First-principles data

According to r²SCAN+rVV10 with HSE06 band edges, YGe (010) [Cmcm]/Ba5Sb4 (100) [Cmce] (remark: this method failed a lab check: a barrier's change between two metals on one substrate) has an n-SBH of 0.359 eV and a p-SBH of 0.355 eV.
At the r²SCAN+rVV10 level, Im-3m Li(111) on Fddd RuGa2(001), fit 2 shows a minimum interfacial distance of 2.57 angstrom and an interface dipole of -1.63 eV.
At the r²SCAN+rVV10 level, Fm-3m NbC(100) on Cmcm NiB(010), fit 2 shows a W_sep of 1.83 J/m², a minimum interfacial distance of 1.99 angstrom and a contact potential difference of -1.54 eV.
At the r²SCAN+rVV10 with HSE06 band edges level, the AlAs (110) [F-43m]/Ca2V2O7 (001) [P-1] heterojunction shows a valence-band edge of AlAs above that of Ca2V2O7 of 3.51 eV and a conduction-band edge of AlAs above that of Ca2V2O7 of 0.976 eV.
At the r²SCAN+rVV10 level, HoMg (110) [Pm-3m] on top of CuAlS2 (110) [I-42d] (remark: this method failed a lab check: work of separation) shows a W_sep of 2.04 J/m².
According to r²SCAN+rVV10, Bi2O2Se (103) [I4/mmm] on top of MgB7 (010) [Imma] has a W_sep of 2.31 J/m², a minimum interfacial distance of 1.41 angstrom and an interface dipole of 0.697 eV.
According to r²SCAN+rVV10, Ta2Se3 (10-1) [P21/m] on top of AlInN2 (010) [Pmc21] [wurtzite (10-10)] has a minimum interfacial distance of 1.85 angstrom and an interface dipole of 0.00848 eV.
According to r²SCAN+rVV10, Fm-3m Rh(110) on Pnnm InS(010), fit 4 (remark: this method failed a lab check: work of separation) has a W_sep of 2.79 J/m².
Experimentally, Sb on Si has a Schottky barrier for electrons of 0.3 eV (100 to 200 K, n-type, polycrystalline contact, (111) and (100) faces, C-V) and a Schottky barrier for holes of 0.73 eV (p-type, polycrystalline contact). At the r²SCAN+rVV10 with HSE06 band edges level, Sb (0001) [R-3m]/Si (111) [Fd-3m] (remark: this method failed a lab check: a barrier's change between two metals on one substrate) shows an n-SBH of 0.632 eV and a p-SBH of 0.484 eV.
According to r²SCAN+rVV10, CdS (11-20) [P63mc] on top of Ag2BaSnS4 (001) [I222] has a W_sep of 0.733 J/m², a minimum interfacial distance of 2.58 angstrom and an interface dipole of 0.200 eV.
At the r²SCAN+rVV10 level, Al (100) [Fm-3m] on top of FeB (210) [Pnma] shows a W_sep of 2.98 J/m², a minimum interfacial distance of 2.13 angstrom and a contact potential difference of -0.730 eV.
According to r²SCAN+rVV10 with HSE06 band edges, the PtSTe/WSSe vdW heterojunction (remark: this method failed a lab check: barrier for holes) has a valence-band edge of WSSe above that of PtSTe of -0.244 eV.
At the r²SCAN with HSE06 band edges level, the Zr2Si/SiGe (110) contact shows an n-SBH of 0.600 eV and a p-SBH of 0.434 eV.
At the r²SCAN+rVV10 with HSE06 band edges level, Ir2Si (010) [Pnma]/HoNiSb (110) [F-43m] (remark: this method failed a lab check: a barrier's change between two metals on one substrate; 4f levels left out) shows an n-SBH of 0.128 eV and a p-SBH of 0.286 eV.
According to r²SCAN+rVV10 with HSE06 band edges, Al (110) [Fm-3m]/Tl2PtCl6 (110) [Fm-3m] (remark: this method failed a lab check: a barrier's change between two metals on one substrate) has an n-SBH of 0.270 eV and a p-SBH of 2.29 eV.
According to r²SCAN+rVV10 with HSE06 band edges, PtTeS on PbI2 has a conduction-band edge of PtTeS above that of PbI2 of -0.947 eV.